cubic Co1 Fe1 Pt6 (space group Fm-3m), (1,1) superlattice
functional: DFT-r2SCAN
mean atomic volume: 15 Å^3/atom

Hf4AgHgN2 (space group P-3m1), 2 + 2 superlattice
functional: PET-OMAD-S (machine-learned potential)
mean atomic volume: 16 Å^3/atom